DFT results

Task: estimate the DFT (PBEsol) result for CoAl (cobalt monoaluminide) (space group R-3m, no. 166) ((0001) biaxial strain, ε = -1%) (remark: doubtful).
Answer: spin polarisation near the Fermi level -18.08 %

Q: What does DFT (PBE) give for a sheet of MnHfPTe2 (remark: doubtful)?
A: The spin polarisation near the Fermi level is 4.63 %.

Q: What does DFT (PBE) give for HfCrN2 (space group P-3m1, no. 164) (lattice fixed to that of HfMoN2) (remark: doubtful)?
A: The spin polarisation near the Fermi level is 45.52 %.

Task: estimate the DFT (PBE) result for cubic Mo4GaSe8 ((001) biaxial strain, ε = +0.8%) (remark: doubtful: the smearing may have much effect on the result).
Answer: spin polarisation near the Fermi level -29.92 % and largest spin moment on one atom 0.237 μB

Q: What does r2SCAN meta-GGA give for a freestanding sheet of VSnSe4 (in-plane uniaxial ε = +1%, ⊥ shortest lattice translation) (remark: doubtful)?
A: The spin polarisation near the Fermi level is 64.24 % and the largest spin moment on one atom is 1.246 μB.

Task: estimate the DFT (PBE) result for Mn2NCl (space group R-3m, no. 166) (remark: not the ground state; doubtful).
Answer: spin polarisation near the Fermi level 12.41 %

Task: estimate the optB86b-vdW result for HfZr2VSe8 (space group R3m, no. 160) (P = 4 GPa).
Answer: spin polarisation near the Fermi level 26.96 % and largest spin moment on one atom 1.683 μB

Task: estimate the DFT (PBE) result for NdAuAl4Ge2 (space group R-3m, no. 166).
Answer: spin polarisation near the Fermi level 69.33 % and largest spin moment on one atom 3.357 μB

Q: What does WC give for CoRu (space group R-3m, no. 166) (remark: not the ground state; doubtful)?
A: The spin polarisation near the Fermi level is 3.12 % and the largest spin moment on one atom is 0.620 μB.

Task: estimate the DFT (PBEsol) result for LuLaRu6Sn4 (space group P6/mmm) (at 3 GPa).
Answer: spin polarisation near the Fermi level -6.37 % and largest spin moment on one atom 0.201 μB

Q: What does DFT (PBEsol) give for LaPrZn6Si4 (space group P6/mmm, no. 191) ((0001) biaxial strain, ε = -1.2%)?
A: The spin polarisation near the Fermi level is 47.56 %, the largest spin moment on one atom is 2.060 μB and the mean in-plane stress, positive in tension is -1.308 GPa.

Task: estimate the DFT-LDA result for TiVO4 (space group Cmmm) (+2% biaxial strain in the (001) plane).
Answer: spin polarisation near the Fermi level 91.70 % and largest spin moment on one atom 0.879 μB

Q: What does DFT-LDA give for Fe5Co3B4 (space group Cm, no. 8) ((010) biaxial strain, ε = -1.6%)?
A: The spin polarisation near the Fermi level is -14.92 %, the largest spin moment on one atom is 1.572 μB, the energy relative to the unstrained cell is 7.276 meV/atom and the mean in-plane stress, positive in tension is -8.576 GPa.

Q: What does DFT (PBE) give for CaRuO2Se (space group P4/mmm, no. 123) (lattice fixed to that of CaRuO2S) (remark: doubtful)?
A: The spin polarisation near the Fermi level is 14.39 % and the largest spin moment on one atom is 0.303 μB.

Task: estimate the DFT (PBE) result for Co2SiO4 (dicobalt silicate) (space group Fd-3m, no. 227) ((001) biaxial strain, ε = +1.5%).
Answer: spin polarisation near the Fermi level -99.53 %, largest spin moment on one atom 2.544 μB and energy relative to the unstrained cell 4.181 meV/atom
Measurements on unstrained Co2SiO4 (Pnma) find an ordered moment of 3.87 μB (single crystal, for Co, 2.5 K, Co1 (4a) site, neutron diffraction).

Task: estimate the DFT (PBEsol) result for FeCo2 (space group R3m, no. 160) ((10-10) biaxial strain, ε = +3%) (remark: doubtful).
Answer: spin polarisation near the Fermi level -45.46 % and energy relative to the unstrained cell 19.35 meV/atom

Q: What does DFT-LDA give for MnFe2PdNi8 (space group Pmmm, no. 47)?
A: The spin polarisation near the Fermi level is -25.77 % and the largest spin moment on one atom is 3.005 μB.

Task: estimate the r2SCAN meta-GGA result for V4FeS8 (space group F-43m, no. 216).
Answer: spin polarisation near the Fermi level 4.03 % and largest spin moment on one atom 3.436 μB

Task: estimate the DFT (PBEsol) result for MgGdCo4 (space group F-43m, no. 216) (remark: not the ground state).
Answer: spin polarisation near the Fermi level -67.96 % and largest spin moment on one atom 6.670 μB

Task: estimate the DFT (PBEsol) result for ordered MnP0.5As0.5 (space group Pmn2_1, no. 31) ((001) biaxial strain, ε = +1.5%).
Answer: spin polarisation near the Fermi level -43.80 %, largest spin moment on one atom 1.598 μB, energy relative to the unstrained cell 4.921 meV/atom and mean in-plane stress, positive in tension 4.113 GPa

Task: estimate the DFT (PBEsol) result for VGe3 (space group Pm-3n) (+1.5% uniaxial strain along [111], other dimensions held) (remark: doubtful).
Answer: spin polarisation near the Fermi level -36.08 %

Q: What does DFT (PBEsol) give for Co3Fe (space group Pm-3m, no. 221) (remark: doubtful)?
A: The spin polarisation near the Fermi level is -63.67 %.

Task: estimate the r2SCAN meta-GGA result for brucite-type H2CoO2 ((0001) biaxial strain, ε = -0.5%).
Answer: spin polarisation near the Fermi level -100 % and largest spin moment on one atom 2.704 μB

Q: What does r2SCAN meta-GGA give for LuCo3P2 (space group P6/mmm) (on the lattice of HfCo3P2) (remark: doubtful)?
A: The spin polarisation near the Fermi level is 19.21 %.